4H-SiC (P63mc, hexagonal), Na at an interstitial site, 4H polytype, charge +1, no free-carrier scattering, 1e20 defects/cm³, averaged over directions by HSE06 (partly with r2SCAN force constants) + T-matrix and Boltzmann transport (remark: the same calculation in r2SCAN missed its lab check on dopants that give free carriers; the defect's scattering is probably a little low; from a small supercell, whose images affect the defect strongly) => κ_lat at 300 K with defect-induced IFC changes alone (defect mass set to zero) 350 W/(m K)